DFT results

With r2SCAN+rVV10 with HSE06 band edges, we obtain for an As-on-Se substitution (As_Se) in BaSe3 [P-421m] (2c site (0, 0.5, 0.17)) an ε(0/−) − Ev of 0.86 eV and an Ec − ε(0/−) of 1.05 eV. Calculations on a (001)-oriented surface of BiS3Sc [P21/m] (S termination above Bi) with r2SCAN+rVV10 yield an outward displacement of the outermost S atoms relative to the slab centre of -0.05 Å. With r2SCAN+rVV10 with HSE06 band edges, we obtain for a F-on-O substitution (F_O) in CdMoO6Te [P-421m] (atomic position 4e: 0.18, 0.68, 0.43) (remark: further charges may be stable) a N_unpaired (q = +1) of 0.00 and a N_unpaired (q = 0) of 1. Calculations on a (001)-oriented surface of P4S13V2 [P-1] (S termination above S, from the bulk band edges) with r2SCAN+rVV10 yield an ionization potential (IP) of 6.52 eV. With r²SCAN, we obtain for a random alloy of Cu3Sb0.25As0.75S4 [I-42m] a formation energy from the elements of -0.29 eV atom⁻¹. With r2SCAN with HSE06 band edges, we obtain for S vacancy in SrMg2S3 [P-3m1] (site 1b at 0 0 0.5, in the growth that favours it most) (remark: further charges may be stable) a formation energy for EF in the middle of the band gap of -0.21 eV. Calculations on the (010) surface of Li2ZnSiO4 [Pmn21] (ending in Li2O2 over ZnSiO, from the bulk band edges) with r²SCAN yield an ionization potential (IP) of 6.36 eV. Calculations on a Se-on-Cd antisite (Se_Cd) in CdSe2Zn [Cm] (2a (0, 0, 0)) with r2SCAN+rVV10 with HSE06 band edges yield an ε(−/2−) − Ev of 1.68 eV and an Ec − ε(−/2−) of 0.17 eV.